Crystal & Space group & Case & Method & Result & lab value \\
\hline
Ag$_2$InF$_5$ & Cmcm & - & DFT-PBEsol & calculated VBM–CBM gap 0.84 eV & - \\
BaSr$_2$CdSb$_2$O & I4mm & - & DFT-PBEsol & volume 29.3 Å3/atom & - \\
SiO$_2$ & Ia$\bar{3}$d & -1.5% biaxial strain parallel to (111) & DFT-PBEsol & lattice parameter a 13.49 angstrom; crystal density 1.950 g/cc; mean distance to the closest neighbouring atom 1.614 angstrom; shortest O–neighbor distance in the first coordination shell 1.611 angstrom; distance from O to its farthest first-shell neighbor 1.622 angstrom; (111) out-of-plane strain 1.158 % & unstrained SiO2 (γ-tridymite (orthorhombic)): density 2.26 g/cm³ (293 K) \\
Ti$_2$Ag$_5$ & I4/mmm & -0.75% axial strain in the [100] direction & DFT-r2SCAN & c-axis length 28.91 angstrom; crystal density 8.770 g/cc; mean distance to the closest neighbouring atom 2.851 angstrom; shortest Ag–neighbor distance in the first coordination shell 2.877 angstrom; distance from Ag to its farthest first-shell neighbor 2.940 angstrom; average strain perpendicular to the loading direction 0.291 % & - \\
CaGaPb & P6$_3$/mmc & - & SevenNet-l3i5 (machine-learned potential) & lowest zone-centre optic mode frequency (negative when imaginary) 23.91 cm-1 & - \\
In$_7$P$_2$As$_3$Sb$_2$ & R3m & +1% axial strain in the [0001] direction & DFT-r2SCAN & ΔE vs. the undeformed cell 0.839 meV atom⁻¹; applied uniaxial stress (σ > 0 for tension) 0.923 GPa & - \\
ordered Ba$_{0.25}$Ca$_{0.75}$O & Pm$\bar{3}$m & at the lattice parameters of SrCa$_3$O$_4$ & DFT-HSE06 & elastic-constant Debye temperature T$_D$ 534.7 K & - \\
Gd$_2$CrO$_6$ & I$\bar{4}$2m & - & PBEsol+SOC & calculated VBM–CBM gap 2.05 eV & - \\